W2SnS5Se, sheet by PBE (remark: doubtful) → ionization potential 5.59 eV
monoclinic Ge2Bi2Te5 (Cm, no. 8), -3% uniaxial deformation along [010] by HSE06@PBE → calculated band gap 0.76 eV